{"compound": "PdF2", "space_group": "Pa-3", "system": "(001) surface, 7.9 Å film", "method": "r²SCAN", "remark": "doubtful: it includes the strain energy of another functional's geometry", "surface energy [J m⁻²]": -0.29}
{"compound": "(0001)-oriented C40 niobium disilicide surface", "system": "17.5 Å slab", "method": "revPBE", "remark": "doubtful: it includes the strain energy of another functional's geometry", "surface energy [J m⁻²]": 2.12}
{"compound": "(100)-oriented NbAsP surface", "space_group": "C2/m", "system": "8.0 Å slab", "method": "GGA-PBE", "surface energy [J m⁻²]": 1.42}
{"compound": "(10-10)-oriented germanium(II) telluride surface", "space_group": "P6_3/mmc", "system": "18.4 Å slab", "method": "PW91", "remark": "doubtful: it includes the strain energy of another functional's geometry", "surface energy [J m⁻²]": 0.22}
{"compound": "SiC", "space_group": "C2/m", "system": "(100) surface, 14.9 Å film", "method": "non-SCC DFTB (tight binding)", "surface energy [J m⁻²]": 0.88, "observed": "SiC (phase not stated): mean surface energy = 2.8 J/m² (ceramic)"}
{"compound": "(110)-oriented nickel disilicide surface", "space_group": "Fm-3m", "system": "9.6 Å slab", "method": "GGA-PBE", "surface energy [J m⁻²]": 1.13}
{"compound": "Pt3NiSi4", "space_group": "P21/m", "system": "(010) surface, 7.1 Å film", "method": "MACE-MPA-0 (machine-learned potential)", "surface energy [J m⁻²]": 1.49}
{"compound": "(010)-oriented monoclinic zirconium oxide surface", "space_group": "P2_1/c", "system": "7.8 Å slab", "method": "rigid-ion Morse (force field)", "remark": "doubtful: the cell's symmetry or starting geometry may have kept it from a lower structure", "surface energy [J m⁻²]": 3.82, "observed": "ZrO2 (monoclinic, P21/c): mean surface energy = 2.9 J/m² (surface enthalpy, hydrated surface, averaged over facets, calorimetry on nanoparticles)"}
{"compound": "(001)-oriented Fe4B3 surface", "space_group": "C2/c", "system": "3.7 Å slab", "method": "GGA-PBE", "surface energy [J m⁻²]": 3.31}
{"compound": "(110)-oriented rutile magnesium difluoride surface", "system": "9.8 Å slab", "method": "GGA-PBEsol", "surface energy [J m⁻²]": 0.68}
{"compound": "(010)-oriented lanthanum(III) sulfide surface", "space_group": "Pnma", "system": "8.2 Å slab", "method": "MACE-MPA-0 (machine-learned potential)", "surface energy [J m⁻²]": 0.79}
{"compound": "(10-10)-oriented Be2GaTi3 surface", "space_group": "P-3m1", "system": "11.0 Å slab", "method": "GGA-PBEsol", "surface energy [J m⁻²]": 2.28}
{"compound": "(11-20)-oriented Ni2AsSb surface", "space_group": "P-6m2", "system": "3.8 Å slab", "method": "MACE-MPA-0 (machine-learned potential)", "surface energy [J m⁻²]": 0.66}
{"compound": "CdO", "space_group": "F-43m", "system": "(110) surface, 5.4 Å film", "method": "PBE+D3", "surface energy [J m⁻²]": 1.06, "observed": "CdO (Fm-3m): mean surface energy = 0.5 J/m² (rough surface enthalpy from heat of dissolution of powder, heat of solution calorimetry)"}
{"compound": "BaCa5", "space_group": "C2/m", "system": "(100) surface, 9.8 Å film", "method": "GGA-PBE", "surface energy [J m⁻²]": 0.42}
{"compound": "(010)-oriented monoclinic niobium(IV) telluride surface", "system": "3.6 Å slab", "method": "GGA-PBEsol", "surface energy [J m⁻²]": 0.66}
{"compound": "(100)-oriented Pb5S2Se3 surface", "space_group": "I4/mmm", "system": "4.3 Å slab", "method": "GGA-PBEsol", "surface energy [J m⁻²]": 0.26}
{"compound": "(11-20)-oriented Na3Li3Bi2 surface", "space_group": "P-6m2", "system": "7.8 Å slab", "method": "PET-OMAD-S+D3(BJ) (machine-learned potential)", "surface energy [J m⁻²]": 0.62}
{"compound": "(111)-oriented cubic strontium difluoride surface", "space_group": "Fm-3m", "system": "16.6 Å slab", "method": "PBEsol+D3(BJ)", "surface energy [J m⁻²]": 0.70, "observed": "surface energy = 0.42 J/m² (single crystal, (111) face, cleavage)"}
{"compound": "(110)-oriented K2BrI surface", "space_group": "P4/mmm", "system": "14.8 Å slab", "method": "WC", "surface energy [J m⁻²]": 0.16}
{"compound": "IrCo2", "space_group": "C2/c", "system": "(001) surface, 6.3 Å film", "method": "PET-OMat-S (machine-learned potential)", "surface energy [J m⁻²]": 2.11}
{"compound": "(001)-oriented B11 ZrAg surface", "system": "13.1 Å slab", "method": "EAM (force field)", "surface energy [J m⁻²]": 2.21}
{"compound": "(100)-oriented MnFeGe2 surface", "space_group": "P2_1", "system": "13.9 Å slab", "method": "SevenNet-l3i5 (machine-learned potential)", "surface energy [J m⁻²]": 1.19}
{"compound": "(010)-oriented KScBr4 surface", "space_group": "Cmmm", "system": "10.6 Å slab", "method": "GGA-PBEsol", "surface energy [J m⁻²]": 0.06}